We ran DFT (r2SCAN) on hexagonal In₃Pt₂NiSc₃ [No. 189] and found that its quadrupole coupling size (Ni) is 13.1 MHz, its highest NQR line (Ni) is 6.57 MHz, its field gradient Vzz (In) is 6.05 ×10²¹ V/m², its field gradient's asymmetry (In) is 0.13, its quadrupole coupling size (In) is 113 MHz and its highest NQR line (In) is 18.8 MHz. We ran DFT (r2SCAN) on rhombohedral ZnLiF₃ [No. 161] and found that its bulk over shear modulus is 2.12, its longitudinal sound speed is 5.60 km/s, its transverse sound speed is 3.01 km/s, its mean sound speed is 3.36 km/s, its Debye temperature is 462 K and its minimum lattice thermal conductivity is 1.4 W/(m K). When orthorhombic Sn₂Sr₄Se₉ [No. 55] is calculated with hybrid DFT (HSE06), the calculated band gap is 1.6 eV. We ran DFT (r2SCAN) on Re2C [P63/mmc] and found that its nearest neighbours (Re–C) is 2.16 Å. When TiNi9Ga2 [P4/mmm] is calculated with DFT (r2SCAN), the volume is 11 Å³/atom. We ran r²SCAN+rVV10 on PtVS4 [P1] and found that its cohesive energy with spin-orbit coupling is 4.46 eV/atom. When orthorhombic CuPd₁₄Ge [No. 38] is calculated with DFT (r2SCAN), the quadrupole coupling size (Ge) is 18.4 MHz and the highest NQR line (Ge) is 3.07 MHz. We ran r²SCAN+U on monoclinic CrMn₃MgO₈ [No. 8] and found that its field gradient Vzz (Mg) is -0.30 ×10²¹ V/m², its field gradient's asymmetry (Mg) is 0.04, its quadrupole coupling size (Mg) is 1.45 MHz, its highest NQR line (Mg) is 0.435 MHz, its field gradient Vzz (Cr) is -2.26 ×10²¹ V/m² and its field gradient's asymmetry (Cr) is 0.63.